Simulation summary

| formula | space group | functional | result |
|---|---|---|---|
| Ca6AsN2Br3 | C2/m | r2SCAN | calculated minimum direct energy gap 2.34 eV |
| Sr3As2O | Pbam | r²SCAN+rVV10 | calculated minimum direct energy gap 1.16 eV |
| RbSr2Cr2F11 | I4/mmm | HSE06 | calculated minimum direct energy gap 6.02 eV |
| USe2I2 | P-1 | r²SCAN+rVV10 | calculated minimum direct energy gap 0.92 eV; bandgap calculated with spin–orbit coupling (SOC) 0.80 eV |
| Sn3As2Te6 | R-3m | HSE06 | calculated minimum direct energy gap 0.18 eV; bandgap calculated with spin–orbit coupling (SOC) 0.00 eV |
| Rb3K4O2I3 | Immm | HSE06 | calculated minimum direct energy gap 2.09 eV; bandgap calculated with spin–orbit coupling (SOC) 2.08 eV; calculated minimum direct band gap with spin-orbit coupling 2.08 eV |
| BaSr3S4 | P4/mmm | r²SCAN+rVV10 | calculated minimum direct energy gap 2.66 eV |
| LiZnP3O9 | P2_12_12_1 | HSE06 | calculated minimum direct energy gap 7.37 eV; bandgap calculated with spin–orbit coupling (SOC) 7.36 eV |
| CaCo2Mn4O12 | P1 | HSE06 | calculated minimum direct energy gap 3.55 eV |
| Cs6Cd2O5 | Cm | r²SCAN+rVV10 | calculated minimum direct energy gap 1.96 eV |
| KLiCdS2 | P3m1 | HSE06 | calculated minimum direct energy gap 2.70 eV; bandgap calculated with spin–orbit coupling (SOC) 2.68 eV |
| CsCoRhCl6 | C2 | HSE06 | calculated minimum direct energy gap 3.57 eV |
| Np2O(PO4)2 | Cmce | r²SCAN+U | calculated minimum direct energy gap 2.25 eV; bandgap calculated with spin–orbit coupling (SOC) 2.15 eV |
| C12H17NO4 | P-1 | r²SCAN+rVV10 | calculated minimum direct energy gap 2.51 eV |
| HgV2O2F8 | P-1 | HSE06 | calculated minimum direct energy gap 4.88 eV; bandgap calculated with spin–orbit coupling (SOC) 4.78 eV; calculated minimum direct band gap with spin-orbit coupling 4.78 eV |
| YTaPt2Sn2 | Pmn2_1 | HSE06 | calculated minimum direct energy gap 1.22 eV; bandgap calculated with spin–orbit coupling (SOC) 0.96 eV; calculated minimum direct band gap with spin-orbit coupling 1.14 eV |
| Sc4Hf3O12 | P1 | HSE06 | calculated minimum direct energy gap 6.05 eV; bandgap calculated with spin–orbit coupling (SOC) 5.99 eV; calculated minimum direct band gap with spin-orbit coupling 6.04 eV |
| SrV2O6 | C2/c | HSE06 | calculated minimum direct energy gap 4.85 eV; bandgap calculated with spin–orbit coupling (SOC) 4.79 eV |
| Fr3RhH6 | Fm-3m | r2SCAN | calculated minimum direct energy gap 3.09 eV; bandgap calculated with spin–orbit coupling (SOC) 3.03 eV; calculated minimum direct band gap with spin-orbit coupling 3.03 eV |
| CaY2SnO6 | R3 | r2SCAN | calculated minimum direct energy gap 4.48 eV; bandgap calculated with spin–orbit coupling (SOC) 4.26 eV |
| Cs2ZnSe2 | Ibam | HSE06 | calculated minimum direct energy gap 3.36 eV; bandgap calculated with spin–orbit coupling (SOC) 3.20 eV |
| CuCmOS | P4/nmm | HSE06 | calculated minimum direct energy gap 2.57 eV; bandgap calculated with spin–orbit coupling (SOC) 2.54 eV |
| C4H6CuO6 | P2_1/c | HSE06 | calculated minimum direct energy gap 4.46 eV |
| K2BrClF8 | Immm | HSE06 | calculated minimum direct energy gap 4.98 eV; bandgap calculated with spin–orbit coupling (SOC) 4.94 eV |